{"compound": "rhombohedral PtP", "space_group": "R-3m, No. 166", "method": "SevenNet-l3i5 (machine-learned potential)", "remark": "doubtful: it includes the strain energy of another functional's geometry", "ΔHf [eV/atom]": -0.38}
{"compound": "HgInPTe", "space_group": "R3m", "method": "PBEsol+D3(BJ)", "remark": "doubtful: it includes the strain energy of another functional's geometry", "ΔHf [eV/atom]": -0.06}
{"compound": "rhombohedral Ir3Al3Si", "space_group": "R-3m, No. 166", "method": "PET-OMat-S (machine-learned potential)", "ΔHf [eV/atom]": -0.67}
{"compound": "NiMoF6", "space_group": "R-3", "method": "HSE06", "ΔHf [eV/atom]": -2.57}
{"compound": "monoclinic Co4Ni3", "space_group": "Cm, No. 8", "method": "PBEsol", "ΔHf [eV/atom]": 0.00}
{"compound": "rhombohedral MoGa", "space_group": "R-3m, No. 166", "method": "PBEsol", "ΔHf [eV/atom]": 0.05}
{"compound": "B2Al5P7", "space_group": "R3m", "method": "LDA", "remark": "doubtful: it includes the strain energy of another functional's geometry", "ΔHf [eV/atom]": -0.35}
{"compound": "trigonal SnMo2S2Se4", "space_group": "P3m1, No. 156", "method": "rev-vdW-DF2", "ΔHf [eV/atom]": -0.40}
{"compound": "tetragonal PbInN", "space_group": "P4/nmm, No. 129", "method": "PET-MAD-S 1.6 (machine-learned potential)", "remark": "doubtful: it includes the strain energy of another functional's geometry", "ΔHf [eV/atom]": 0.41}
{"compound": "cubic RuPtRhAl", "space_group": "F-43m, No. 216", "method": "RPA@r2SCAN", "remark": "doubtful: it includes the strain energy of another functional's geometry", "ΔHf [eV/atom]": -0.25}
{"compound": "VTi2SiC4", "space_group": "P3m1", "method": "SCAN", "remark": "doubtful: it includes the strain energy of another functional's geometry", "ΔHf [eV/atom]": -0.18}
{"compound": "monoclinic TaZrC2", "space_group": "C2/m, No. 12", "method": "PET-MAD-S 1.6 (machine-learned potential)", "ΔHf [eV/atom]": -0.91}
{"compound": "Re4S5Se2Te", "space_group": "P3m1", "method": "r2SCAN+D3(BJ)", "ΔHf [eV/atom]": -0.25}
{"compound": "monoclinic ordered Y2S0.5Se2.5", "space_group": "C2/m, No. 12", "method": "PET-OMAD-S (machine-learned potential)", "ΔHf [eV/atom]": -1.88}
{"compound": "tetragonal Sc3PtAu2", "space_group": "P4/mmm, No. 123", "method": "RPA@r2SCAN", "ΔHf [eV/atom]": -0.95}
{"compound": "Cd8SeTe7", "space_group": "Fmm2", "method": "PBEsol+D3", "remark": "doubtful: it includes the strain energy of another functional's geometry", "ΔHf [eV/atom]": -0.28}